[LAK ΔSCF on r²SCAN geometries] a-InGaZnO (In:Ga:Zn = 1:3:2), Ga atom (with a share of the trapped electrons; neighbours O at 1.87, 1.89 and 1.94 Å; nearest metal Ga at 2.48 Å; 1.52 Å from the defect) at an O vacancy holding one H (charge -1; as H on metal; the missing O was bonded to 1 In and 2 Ga; nearest metals Ga at 1.5 Å, Ga at 1.7 Å, In at 2.7 Å, Zn at 3.1 Å and In at 3.5 Å) (remark: not checked against measurements; a learned potential made the glass; metals trap two of the electrons, and in HSE06 such forms are almost never as stable as charge +1; without the cell's charged background, about 0.2 eV higher per unit of positive charge): Ga 2p chemical shift in binding energy, referenced to the average of all Ga sites in the defect-free film = -0.45 eV
[r²SCAN ΔSCF] reduced-density amorphous InGaZnO4 (ρ = 4.75 g cm⁻³), Ga atom (neighbours O at 1.86, 1.86 and 1.86 Å; H at 1.54 Å; nearest metal Zn at 3.16 Å; 1.54 Å from the defect) at an O vacancy holding two H (charge 0; as two H on metals; the missing O was bonded to 2 In, 1 Ga and 1 Zn; nearest metals Zn at 2.0 Å, Ga at 2.4 Å, In at 2.5 Å, In at 2.5 Å and Ga at 3.3 Å) (remark: not checked against measurements; a learned potential made the glass): Ga 2p chemical shift in binding energy, referenced to the average of all Ga sites in the defect-free film = -0.24 eV
[HSE06 ΔSCF on r²SCAN geometries] a-InGaZnO (In:Ga:Zn = 2:2:1), Ga atom (neighbours O at 1.86, 1.88 and 1.90 Å; H at 1.58 Å; nearest metal Zn at 3.08 Å; 1.58 Å from the defect) at interstitial H (charge -1; as H on metal; nearest metals Ga at 1.6 Å, In at 2.5 Å, Zn at 3.3 Å, Zn at 3.3 Å and In at 3.3 Å) (remark: not checked against measurements; a learned potential made the glass; usually not the lowest form at this charge; without the cell's charged background, about 0.2 eV higher per unit of positive charge): Ga 2p chemical shift in binding energy, referenced to the average of all Ga sites in the defect-free film = -0.42 eV
[HSE06 ΔSCF on r²SCAN geometries] amorphous In-Ga-Zn oxide (In:Ga:Zn = 1:3:6), Ga atom (with a share of the trapped electrons; neighbours O at 1.84, 1.87 and 1.93 Å; nearest metal Ga at 2.37 Å; 5.21 Å from the defect) at an O vacancy holding one H (charge -1; as H on metal; the missing O was bonded to 1 Ga and 3 Zn; nearest metals Ga at 1.8 Å, Zn at 1.9 Å, Zn at 2.2 Å, Zn at 2.6 Å and Zn at 3.3 Å) (remark: not checked against measurements; a learned potential made the glass; metals trap two of the electrons, and in HSE06 such forms are almost never as stable as charge +1; without the cell's charged background, about 0.2 eV higher per unit of positive charge): Ga 2p chemical shift in binding energy, referenced to the average of all Ga sites in the defect-free film = -0.60 eV
[r²SCAN ΔSCF] amorphous In-Ga-Zn oxide (In:Ga:Zn = 2:3:1), Ga atom (with a share of the trapped electrons; neighbours O at 1.92, 1.92, 1.96 and 2.02 Å; nearest metal Ga at 2.65 Å; 2.22 Å from the defect) at an O vacancy holding one H (charge -1; as H on metal; the missing O was bonded to 1 In and 2 Ga; nearest metals Ga at 2.0 Å, In at 2.1 Å, Ga at 2.2 Å, Ga at 2.6 Å and Ga at 3.4 Å) (remark: not checked against measurements; a learned potential made the glass; it may ionize in a larger cell; metals trap two of the electrons, and in HSE06 such forms are almost never as stable as charge +1; without the cell's charged background, about 0.2 eV higher per unit of positive charge): Ga 2p chemical shift in binding energy, referenced to the average of all Ga sites in the defect-free film = -0.94 eV
[r²SCAN ΔSCF] ZB GaAs, O_i center, charge -2, atom: Ga with 1 O at 2.06 Å and 4 As at 2.45 to 2.70 Å, 2.1 Å from the defect (remark: such values missed their lab check, which had only other elements; one k-point can split like atoms by about 0.3 eV): Ga 2p core-level shift relative to the perfect crystal = -0.77 eV, initial-state contribution to the Ga 2p core-level shift relative to the perfect crystal = -0.89 eV, screening contribution to the Ga 2p binding-energy shift with respect to the pristine crystal = 0.12 eV
[LAK ΔSCF on r²SCAN geometries] amorphous In-Ga-O with In:Ga = 1:1, Ga atom (neighbours O at 1.84, 1.95, 1.97, 1.98 and 2.02 Å; nearest metal Ga at 2.82 Å; 2.48 Å from the defect) at an O vacancy (charge +2; the missing O was bonded to 1 In and 3 Ga; nearest metals In at 2.0 Å, Ga at 2.3 Å, Ga at 2.5 Å, Ga at 2.6 Å and Ga at 2.9 Å) (remark: not checked against measurements; a learned potential made the glass; without the cell's charged background, about 0.2 eV higher per unit of positive charge): Ga 2p chemical shift in binding energy, referenced to the average of all Ga sites in the defect-free film = 0.53 eV
[PBEsol ΔSCF on r²SCAN geometries] wurtzite GaN, V_N center, charge +3, atom: Ga with 3 N at 1.87 Å, 2.3 Å from the defect (remark: such values missed their lab check, which had only other elements): Ga 2p core-level shift relative to the perfect crystal = 1.90 eV
[HSE06 ΔSCF on r²SCAN geometries] amorphous In-Ga-O with In:Ga = 1:5, Ga atom (with a share of the trapped electrons; neighbours O at 1.88, 1.92 and 2.02 Å; nearest metal Ga at 2.48 Å; 2.39 Å from the defect) at interstitial H (charge -1; as a hydroxyl; nearest metals Ga at 2.4 Å, Ga at 2.4 Å, In at 2.5 Å, In at 2.6 Å and Ga at 3.0 Å) (remark: not checked against measurements; a learned potential made the glass; metals trap two of the electrons, and in HSE06 such forms are almost never as stable as charge +1; without the cell's charged background, about 0.2 eV higher per unit of positive charge): Ga 2p chemical shift in binding energy, referenced to the average of all Ga sites in the defect-free film = -0.57 eV
[r²SCAN ΔSCF] a-InGaZnO (In:Ga:Zn = 1:2:1), Ga atom (with a share of the trapped electrons; neighbours O at 1.84, 1.91 and 1.97 Å; nearest metal In at 2.55 Å; 2.6 Å from the defect) at an O vacancy holding one H (charge -1; as H on metal; the missing O was bonded to 1 In, 1 Ga and 1 Zn; nearest metals In at 2.0 Å, Zn at 2.1 Å, Ga at 2.6 Å, Ga at 3.2 Å and Zn at 3.5 Å) (remark: not checked against measurements; a learned potential made the glass; metals trap two of the electrons, and in HSE06 such forms are almost never as stable as charge +1; includes a lasting rearrangement of the glass; without the cell's charged background, about 0.2 eV higher per unit of positive charge): Ga 2p chemical shift in binding energy, referenced to the average of all Ga sites in the defect-free film = -0.46 eV
[HSE06 ΔSCF on r²SCAN geometries] a-InGaZnO (In:Ga:Zn = 1:4:1), Ga atom (neighbours O at 1.81, 1.81 and 1.90 Å; H at 1.59 Å; nearest metal Zn at 3.11 Å; 1.59 Å from the defect) at an O vacancy holding one H (charge +1; as H on metal; the missing O was bonded to 3 Ga; nearest metals Ga at 1.8 Å, Ga at 2.0 Å, Ga at 2.1 Å, Ga at 2.8 Å and Ga at 3.4 Å) (remark: not checked against measurements; a learned potential made the glass; without the cell's charged background, about 0.2 eV higher per unit of positive charge): Ga 2p chemical shift in binding energy, referenced to the average of all Ga sites in the defect-free film = -0.34 eV
[HSE06 ΔSCF] polar-oriented GaN with Si3N4 overlayers, Ga atom (bonded to 3 N at 1.90 to 1.93 Å; 1.9 Å from the defect's centre; 0.8 Å into the GaN from the interface at the Ga face (0001) of GaN) at an N vacancy (charge +1; 1.4 Å into the GaN from the interface at the Ga face (0001) of GaN) in a stack (remark: atoms' shifts narrowly missed their lab check; one small model of the interface): change in the same atom's Ga 2p binding energy on introducing the defect = 0.69 eV
[HSE06 ΔSCF] Al2O3 layer on the (0001) surface of Al0.25Ga0.75N, Ga atom (bonded to 3 N at 1.94 Å; 2.0 Å from the defect's centre; 6.0 Å into the Al0.25Ga0.75N from the interface at the Ga face (0001) of Al0.25Ga0.75N) at an N vacancy (charge +1; 6.1 Å into the Al0.25Ga0.75N from the interface at the N face (000-1) of Al0.25Ga0.75N) in a stack (remark: atoms' shifts narrowly missed their lab check; one small model of the interface; the glass has partly ordered): change in the same atom's Ga 2p binding energy on introducing the defect = 0.60 eV
[r²SCAN ΔSCF on HSE06 geometries] amorphous HfO2 on an amorphous InGa3Zn2O8 substrate, Ga atom (bonded to 4 O at 1.79 to 1.85 Å; 3.1 Å from the defect's centre; 2.1 Å into the amorphous InGa3Zn2O8 from the interface) at C on O's site with added H (charge +3; 0.7 Å into the amorphous InGa3Zn2O8 from the interface) in a stack (remark: atoms' shifts narrowly missed their lab check; one small model of the interface; includes a wider rearrangement of the stack; atoms move off their sites; a lower structure may be missing): change in the same atom's Ga 2p binding energy on introducing the defect = 0.73 eV
[HSE06 ΔSCF] amorphous Al2O3 on an amorphous InGaZnO4 substrate, Ga atom (bonded to 1 N at 1.89 Å and 4 O at 1.91 to 2.15 Å; bonded to the added N; 1.0 Å into the amorphous InGaZnO4 from the interface) at an O vacancy with added N (charge -1; 0.1 Å into the amorphous InGaZnO4 from the interface) in a stack (remark: atoms' shifts narrowly missed their lab check; one small model of the interface; includes a wider rearrangement of the stack): Ga 2p CLS vs. mean BE inside defect-free a-InGaZnO4 = -0.34 eV
[LAK ΔSCF on r²SCAN geometries] amorphous Ga-Zn-O with Ga:Zn = 1:5, Ga atom (with a share of the trapped electrons; neighbours O at 1.81, 1.87 and 1.90 Å; nearest metal Zn at 2.40 Å; 4.15 Å from the defect) at interstitial H (charge -1; as a hydroxyl; nearest metals Zn at 2.2 Å, Ga at 2.3 Å, Zn at 2.5 Å, Zn at 2.6 Å and Zn at 2.7 Å) (remark: not checked against measurements; a learned potential made the glass; metals trap two of the electrons, and in HSE06 such forms are almost never as stable as charge +1; includes a lasting rearrangement of the glass; without the cell's charged background, about 0.2 eV higher per unit of positive charge): Ga 2p chemical shift in binding energy, referenced to the average of all Ga sites in the defect-free film = -1.06 eV
[r²SCAN ΔSCF] a-InGaZnO (In:Ga:Zn = 1:1:2), Ga atom (neighbours O at 1.83, 1.84 and 1.85 Å; H at 1.62 Å; nearest metal Ga at 3.08 Å; 1.62 Å from the defect) at an O vacancy holding one H (charge -1; as H on metal; the missing O was bonded to 2 Ga and 1 Zn; nearest metals In at 1.8 Å, Zn at 2.1 Å, Ga at 2.7 Å, In at 3.0 Å and Ga at 3.1 Å) (remark: not checked against measurements; a learned potential made the glass; it may ionize in a larger cell; metals trap two of the electrons, and in HSE06 such forms are almost never as stable as charge +1; without the cell's charged background, about 0.2 eV higher per unit of positive charge): Ga 2p chemical shift in binding energy, referenced to the average of all Ga sites in the defect-free film = -0.18 eV
[r²SCAN ΔSCF] amorphous Ga2O3, Ga atom (neighbours O at 1.82, 1.90, 1.99, 2.00 and 2.01 Å; nearest metal Ga at 2.89 Å; 2.43 Å from the defect) at interstitial H (charge +1; as a hydroxyl; nearest metals Ga at 2.4 Å, Ga at 2.5 Å, Ga at 2.6 Å, Ga at 2.6 Å and Ga at 2.7 Å) (remark: not checked against measurements; a learned potential made the glass; without the cell's charged background, about 0.2 eV higher per unit of positive charge): Ga 2p chemical shift in binding energy, referenced to the average of all Ga sites in the defect-free film = 0.40 eV
[LAK ΔSCF on r²SCAN geometries] amorphous Ga-Zn-O with Ga:Zn = 5:1, Ga atom (neighbours O at 1.85, 1.88, 1.89, 1.93 and 2.26 Å; nearest metal Ga at 3.08 Å; 3.48 Å from the defect) at interstitial H (charge +1; as a hydroxyl; nearest metals Ga at 2.3 Å, Ga at 2.4 Å, Zn at 2.4 Å, Ga at 2.7 Å and Ga at 2.8 Å) (remark: not checked against measurements; a learned potential made the glass; without the cell's charged background, about 0.2 eV higher per unit of positive charge): Ga 2p chemical shift in binding energy, referenced to the average of all Ga sites in the defect-free film = -0.09 eV
[PBEsol ΔSCF on HSE06 geometries] amorphous Al2O3 on amorphous InGa3Zn2O8, Ga atom (bonded to 4 O at 1.81 to 1.90 Å; 0.5 Å into the amorphous InGa3Zn2O8 from the interface) in a stack (remark: atoms' shifts narrowly missed their lab check; one small model of the interface): Ga 2p core-electron binding energy shift (ΔCEBE), with the a-InGa3Zn2O8 interior average set to zero = 0.13 eV, initial-state Ga 2p CLS (vs. a-InGa3Zn2O8 interior average) = 0.08 eV, final-state contribution to the Ga 2p core-level shift relative to the mean line inside the amorphous InGa3Zn2O8 = 0.05 eV
[r²SCAN ΔSCF on HSE06 geometries] amorphous SiO2 on amorphous InGaZnO4, Ga atom (bonded to 5 O at 1.91 to 1.97 Å; 0.3 Å into the amorphous InGaZnO4 from the interface) in a stack (remark: atoms' shifts narrowly missed their lab check; one small model of the interface): Ga 2p core-electron binding energy shift (ΔCEBE), with the a-InGaZnO4 interior average set to zero = 0.45 eV
[HSE06 ΔSCF on r²SCAN geometries] a-InGaZnO (In:Ga:Zn = 4:1:1), Ga atom (neighbours O at 1.87, 1.92, 1.93, 1.93 and 2.00 Å; nearest metal In at 2.96 Å), pristine, quenched model 3 (remark: not checked against measurements; a learned potential made the glass): Ga 2p chemical shift in binding energy, referenced to the average of all Ga sites in the defect-free film = -0.07 eV
[HSE06 ΔSCF on r²SCAN geometries] amorphous In-Ga-Zn oxide (In:Ga:Zn = 5:1:3), Ga atom (neighbours O at 1.89, 1.91, 1.98 and 2.11 Å; H at 1.61 Å; nearest metal In at 2.99 Å; 1.61 Å from the defect) at an O vacancy holding one H (charge -1; as H on metal; the missing O was bonded to 1 Ga and 2 Zn; nearest metals In at 1.6 Å, In at 1.8 Å, Zn at 1.9 Å, Zn at 3.5 Å and In at 3.6 Å) (remark: not checked against measurements; a learned potential made the glass; it may ionize in a larger cell; metals trap two of the electrons, and in HSE06 such forms are almost never as stable as charge +1; without the cell's charged background, about 0.2 eV higher per unit of positive charge): Ga 2p chemical shift in binding energy, referenced to the average of all Ga sites in the defect-free film = 0.35 eV